{"formula": "tetragonal AuHf2", "sg": "I4/mmm", "case": "(001)-plane biaxial strain: +1.5%", "xc": "DFT-PBE", "mean density of states in a window of roughly ±0.2 eV centred on EF [states/eV per atom]": 0.406, "average band velocity magnitude at EF [10⁵ m/s]": 4.375, "strain energy [meV atom⁻¹]": 4.145, "mean in-plane normal stress in the tension-positive convention [GPa]": 2.166}
{"formula": "orthorhombic HfZrSiGe", "sg": "Pmm2", "xc": "DFT-PBE", "E_form [eV/atom]": -0.52}